{"formula": "CsLiFeS₂", "sg": "Cmme, no. 67", "case": "As_S, on 1 of 12 sublattice sites", "xc": "DFT (LDA)", "remark": "doubtful: the moment doesn't fit the electron count, so bands are partly filled on this k-mesh", "total spin moment m_s of the cell [μB]": 22.67, "maximum atom-resolved spin moment [μB]": 3.214}
{"formula": "Tl₂ZrBr₆", "sg": "R-3, no. 148", "case": "Cd_Tl, on 1 of 8 sublattice sites", "xc": "r2SCAN+rVV10", "total spin moment m_s of the cell [μB]": 1, "maximum atom-resolved spin moment [μB]": 0.372}
{"formula": "galena (PbS)", "sg": "Fm-3m", "case": "Nb substituting for Pb, 1 in 16", "xc": "DFT-PBEsol", "remark": "doubtful: the moment doesn't fit the electron count, so bands are partly filled on this k-mesh", "total spin moment m_s of the cell [μB]": 1.597, "maximum atom-resolved spin moment [μB]": 0.862}
{"formula": "ScCo", "sg": "Pm-3m, no. 221", "case": "Ir_Co, on 1 of 16 sublattice sites", "xc": "DFT-r2SCAN", "remark": "doubtful", "total spin moment m_s of the cell [μB]": 3.978}
{"formula": "ScGeSb3Te7", "sg": "P3m1", "case": "Si substituting for Sb (site 3 of 3), 1 in 9", "xc": "DFT (LDA)", "remark": "doubtful", "total spin moment m_s of the cell [μB]": 0.012, "maximum atom-resolved spin moment [μB]": 0.001}
{"formula": "kesterite-type Cu₂ZnSnSe₄", "case": "Ni_Cu (site 1 of 2), on 1 of 8 sublattice sites", "xc": "N12", "total spin moment m_s of the cell [μB]": 1.073, "maximum atom-resolved spin moment [μB]": 0.667}
{"formula": "In₃PAs₂", "sg": "P3m1, no. 156", "case": "V_As⁰ (site 1 of 4), 48 atoms/cell", "xc": "HISS", "remark": "doubtful", "total spin moment m_s of the cell [μB]": 0.500, "maximum atom-resolved spin moment [μB]": 0.049}
{"formula": "Y₂MnSe₄", "sg": "I4₁/amd, no. 141", "case": "Fe_Mn, on 1 of 4 sublattice sites", "xc": "HISS", "total spin moment m_s of the cell [μB]": 19, "maximum atom-resolved spin moment [μB]": 4.624}
{"formula": "Rh₃Co", "sg": "P6₃/mmc, no. 194", "case": "V_Co⁰, 24 atoms/cell", "xc": "DFT-HSE06", "remark": "doubtful: the run may have ended in a false, metastable or unconverged electronic or spin state", "total spin moment m_s of the cell [μB]": 23.04}
{"formula": "BaPbHgO2Br2", "sg": "Cm", "case": "Li substituting for Hg, 1 in 4", "xc": "DFT-PBEsol", "remark": "doubtful: the moment doesn't fit the electron count, so bands are partly filled on this k-mesh", "total spin moment m_s of the cell [μB]": 0.786, "maximum atom-resolved spin moment [μB]": 0.123}
{"formula": "TaTe₄", "sg": "C2/c, no. 15", "case": "Er_Ta, on 1 of 6 sublattice sites", "xc": "DFT-PBEsol", "remark": "doubtful", "total spin moment m_s of the cell [μB]": 2.775, "maximum atom-resolved spin moment [μB]": 2.641}
{"formula": "BeCd4S5", "sg": "I-4", "case": "P substituting for S (next to 4 Cd), 1 in 15", "xc": "mBJ", "total spin moment m_s of the cell [μB]": 1, "maximum atom-resolved spin moment [μB]": 0.301}